First-principles data

Crystal  Case  Functional  Remark  Initial-state O 1s binding-energy shift (relative to its element's mean in the defect-free film) [eV]  Initial-state O 1s binding-energy shift (relative to the same atom without the defect) [eV]
amorphous In-Ga-Zn oxide (In:Ga:Zn = 2:3:1)  O atom (bonded to 1 In and 3 Ga; to 3 Ga without the defect; 3.44 Å from the defect) at an O vacancy (charge +2; the missing O was bonded to 2 In and 2 Zn; nearest metals In at 1.8 Å, Zn at 2.0 Å, Zn at 2.3 Å, In at 3.0 Å and Ga at 3.3 Å)  r2SCAN meta-GGA  not checked against measurements; a learned potential made the glass; without the cell's charged background, about 0.2 eV higher per unit of positive charge; with the core hole its sign may differ  0.27  0.47
amorphous InGaZnO_x (In/Ga/Zn molar ratio 4/1/1)  O atom (bonded to 3 In and 1 Zn; 3.46 Å from the defect) at an O vacancy with one H 3.6 Å away (charge -1; as H on metal; the missing O was bonded to 2 In, 1 Ga and 1 Zn; the metals nearest to the vacant site are Zn at 1.8 Å, In at 1.8 Å, Zn at 2.5 Å, In at 2.7 Å and In at 3.5 Å)  r2SCAN meta-GGA  not checked against measurements; a learned potential made the glass; it may ionize in a larger cell; metals trap two of the electrons, and in HSE06 such forms are almost never as stable as charge +1; without the cell's charged background, about 0.2 eV higher per unit of positive charge; with the core hole its sign may differ  0.40  -0.20
amorphous Ga-Zn mixed oxide with a molar Ga-to-Zn ratio of 2:1  O atom (bonded to 1 Ga and 2 Zn; 3.35 Å from the defect) at interstitial H (charge +1; as a hydroxyl; nearest metals Ga at 2.4 Å, Zn at 2.5 Å, Ga at 2.6 Å, Ga at 3.0 Å and Ga at 3.1 Å)  r2SCAN meta-GGA  not checked against measurements; a learned potential made the glass; without the cell's charged background, about 0.2 eV higher per unit of positive charge; with the core hole its sign may differ  -0.52  0.22
amorphous In-Ga oxide (In:Ga = 2:1)  O atom (bonded to 2 In and 1 Ga; 3.71 Å from the defect) at interstitial H (charge -1; as a hydroxyl; nearest metals Ga at 2.4 Å, In at 2.5 Å, In at 2.7 Å, In at 2.7 Å and In at 2.8 Å)  r2SCAN meta-GGA  not checked against measurements; a learned potential made the glass; metals trap two of the electrons, and in HSE06 such forms are almost never as stable as charge +1; without the cell's charged background, about 0.2 eV higher per unit of positive charge; with the core hole its sign may differ  -0.25  0.05
amorphous In-Zn oxide (In:Zn = 5:1)  O atom (bonded to 4 In; 3.09 Å from the defect) at interstitial H (charge -1; as a hydroxyl; nearest metals In at 2.5 Å, In at 2.6 Å, In at 2.6 Å, In at 2.8 Å and In at 2.9 Å)  r2SCAN meta-GGA  not checked against measurements; a learned potential made the glass; it may ionize in a larger cell; metals trap two of the electrons, and in HSE06 such forms are almost never as stable as charge +1; without the cell's charged background, about 0.2 eV higher per unit of positive charge; with the core hole its sign may differ  -0.03  -0.06
amorphous In-Ga oxide (In:Ga = 1:1)  O atom (bonded to 2 In and 1 Ga; 2.71 Å from the defect) at an O vacancy (charge +2; the missing O was bonded to 3 In and 1 Ga; nearest metals In at 2.4 Å, In at 2.5 Å, Ga at 2.7 Å, In at 2.7 Å and Ga at 3.2 Å)  r2SCAN meta-GGA  not checked against measurements; a learned potential made the glass; the structure isn't a minimum in HSE06; without the cell's charged background, about 0.2 eV higher per unit of positive charge; with the core hole its sign may differ  -0.66  -0.06
amorphous In-Ga mixed oxide with a molar In-to-Ga ratio of 1:5  O atom (bonded to 3 Ga; 2.83 Å from the defect) at an O vacancy holding two H (charge 0; as two H on metals; the missing O was bonded to 3 Ga; nearest metals Ga at 2.0 Å, Ga at 2.1 Å, Ga at 2.5 Å, Ga at 3.4 Å and In at 3.5 Å)  r2SCAN meta-GGA  not checked against measurements; a learned potential made the glass; with the core hole its sign may differ  -0.01  -0.06
amorphous InGaZnO_x (In/Ga/Zn molar ratio 1/4/1)  O atom (bonded to 2 In and 1 Ga; 2.46 Å from the defect) at interstitial H (charge -1; as H on metal; nearest metals Ga at 1.8 Å, In at 1.9 Å, Ga at 2.2 Å, Ga at 3.2 Å and Ga at 3.3 Å)  r2SCAN meta-GGA  not checked against measurements; a learned potential made the glass; usually not the lowest form at this charge; includes a lasting rearrangement of the glass; without the cell's charged background, about 0.2 eV higher per unit of positive charge; with the core hole its sign may differ  -0.35  -0.48